{"compound": "K2NaAu3Sb2", "space_group": "R-3m", "method": "r2SCAN+D4", "remark": "doubtful: it includes the strain energy of another functional's geometry", "energy of mixing from K3Au3Sb2 and Na3Au3Sb2 in the R-3m structure [meV/atom]": 50.66}
{"compound": "CrMo3C2N2", "space_group": "P-6m2", "system": "(11-20) surface plane, d_slab = 5.6 Å", "method": "LDA", "remark": "doubtful", "work function [eV]": 4.54}
{"compound": "NaLiY2Se4", "space_group": "C2/m", "method": "PBE", "hole mass (harmonic mean over directions) [m_e]": 0.513}
{"compound": "In4PAs2Sb", "space_group": "Amm2", "system": "neutral missing In atom (VIn) (next to 2 As and 2 P), cell size N_atoms = 32", "method": "PBE", "mean outward shift of the defect site's first shell of neighbours [Å]": -0.170, "largest shift of a host atom [Å]": 0.265}
{"compound": "Li3La3Si4", "space_group": "Amm2", "method": "PBE", "formation energy [eV per atom]": -0.23}
{"compound": "TiVSi4", "space_group": "Amm2", "system": "(010) surface plane, d_slab = 6.9 Å", "method": "WC", "work function [eV]": 4.52}
{"compound": "aluminium nitride", "system": "neutral H interstitial (H_i), cell size N_atoms = 48", "method": "PBE", "calculated widest gap near the Fermi level [eV]": 3.297, "calculated gap between filled and empty levels [eV]": 0.302, "observed": "undoped AlN (wurtzite, P63mc): band gap = 6.2 eV (300 K, direct)"}
{"compound": "ordered AlP0.6As0.4", "space_group": "Imm2", "system": "(100) surface plane, d_slab = 5.9 Å", "method": "PBE+D3", "ionization potential [eV]": 5.57}
{"compound": "Zn2Cd3S4Te", "space_group": "I-4m2", "system": "neutral Te antisite on the Zn site (TeZn), vs. pure elements, 30 atoms/cell", "method": "PBEsol", "formation energy [eV]": 2.94}
{"compound": "InGa4As5", "space_group": "R3m", "method": "LDA", "remark": "doubtful: it includes the strain energy of another functional's geometry", "formation energy [eV per atom]": -0.28}
{"compound": "CuAlHf2O6", "space_group": "R3", "method": "MACE-MPA-0 (machine-learned potential)", "shear modulus (Hill average) [GPa]": 67.69, "Young's modulus (Hill average) [GPa]": 179.0, "elastic constant C11 [GPa]": 293.2, "elastic constant C12 [GPa]": 152.9, "elastic constant C13 [GPa]": 97.60, "elastic constant C33 [GPa]": 245.0}
{"compound": "WRuN", "space_group": "P4/nmm", "system": "neutral Ru vacancy, 24-atom cell", "method": "PBEsol", "density of states within about 0.4 eV of the Fermi level [states/eV per atom]": 0.671}
{"compound": "BaHgO2", "space_group": "R-3m", "system": "(11-20) surface plane, d_slab = 4.2 Å", "method": "PBE", "calculated smallest direct gap [eV]": 2.737}
{"compound": "zinc-blende ZnSe", "space_group": "F-43m", "system": "(110) surface, 12.0 Å film", "method": "TPSS", "calculated band gap [eV]": 1.93, "observed": "bulk ZnSe (F-43m): band gap = 2.7 eV (bulk)"}
{"compound": "KNaTe", "space_group": "Pnma", "system": "(001) surface plane, d_slab = 13.9 Å", "method": "HSE06@PBE", "calculated smallest direct gap [eV]": 2.535}
{"compound": "Zn4TeSe3", "space_group": "P-43m", "method": "PBE", "density [g/cm³]": 5.196, "mean distance to the nearest neighbour [Å]": 2.519, "lattice constant a [Å]": 5.849, "mean distance from Se to its 4 nearest neighbours [Å]": 2.504, "mean distance from Te to its 4 nearest neighbours [Å]": 2.622}
{"compound": "rock salt rubidium fluoride", "space_group": "Fm-3m", "method": "LAK", "remark": "doubtful", "hole mass (harmonic mean over directions) [m_e]": 2.816}
{"compound": "K4ZnAsP", "space_group": "R3m", "method": "r²SCAN", "calculated band gap [eV]": 1.16}
{"compound": "ordered Hf0.5Zr0.5", "space_group": "P-6m2", "method": "PBE", "lattice constant a [Å]": 3.214, "lattice constant c [Å]": 5.122}
{"compound": "R8 germanium", "system": "(11-20) surface plane, 17.5 Å film with H-terminated surfaces", "method": "PET-OMAD-S (machine-learned potential)", "surface energy relative to the bulk and H2 molecules [J/m²]": 0.445}
{"compound": "monoclinic lithium zirconium oxide", "space_group": "C2/c", "system": "(010) surface plane, d_slab = 9.1 Å", "method": "MACE-MPA-0+D3(BJ) (machine-learned potential)", "surface energy [J/m²]": 2.52}
{"compound": "galena (lead sulphide)", "system": "neutral missing Pb atom (VPb), S-rich limit, 32-atom supercell", "method": "LDA", "formation energy [eV]": 1.09}
{"compound": "BiSbTe3", "system": "neutral missing Sb atom (VSb) in a sheet, cell size N_atoms = 20", "method": "PBEsol", "remark": "doubtful: the cell, or its vacuum, may be too small for this result", "work function [eV]": 5.09}
{"compound": "Ge2SiP3", "space_group": "Cm", "system": "two-dimensional crystal, layer count 2", "method": "LDA", "calculated smallest direct gap [eV]": 0.929}
{"compound": "L12 PtNi3", "system": "(111) surface plane, d_slab = 6.3 Å", "method": "PBEsol", "calculated band gap [eV]": 0.00}
{"compound": "NaCl-type yttrium monobismuthide", "system": "(001) surface plane, d_slab = 9.4 Å", "method": "PBEsol", "mean distance to the nearest neighbour [Å]": 3.064, "distance between the film's outermost nuclei [Å]": 6.473, "shortest distance between two atoms [Å]": 3.005}
{"compound": "Hf2CN", "space_group": "C2/m", "system": "(100) surface plane, d_slab = 4.9 Å", "method": "PBEsol", "work function [eV]": 3.52}
{"compound": "FeMnSSe", "space_group": "R3m", "system": "(11-20) surface plane, d_slab = 7.0 Å", "method": "PBEsol", "remark": "doubtful", "work function [eV]": 4.67}
{"compound": "anatase-type SnO2", "space_group": "I41/amd", "system": "(110) surface, 5.7 Å film", "method": "HSE06@PBE", "ionization potential [eV]": 8.58, "observed": "SnO2 (P42/mnm): ionisation energy = 8.6 eV"}
{"compound": "TiSiC2", "space_group": "P3m1", "system": "(11-20) surface, 4.8 Å film", "method": "r²SCAN", "surface energy [J/m²]": 2.31}
{"compound": "lautite (CuAsS)", "system": "(010) surface plane, d_slab = 5.6 Å", "method": "r²SCAN", "electron affinity [eV]": 3.89}
{"compound": "HfZr2Ti2N5", "space_group": "Cm", "system": "substitutional B impurity at the N site (BN) (next to 1 Hf, 1 Ti and 4 Zr), 1 out of 15", "method": "r²SCAN", "lattice constant a [Å]": 10.48, "lattice constant b [Å]": 3.168, "lattice constant c [Å]": 7.758, "mean distance from the doped site to its 6 nearest neighbours [Å]": 2.261, "change in volume per atom [%]": 1.204}